First-principles data

Calculations on Co3Ni12Ga in Im-3m with DFT (r2SCAN) yield a volume of 10.7 Å³ per atom.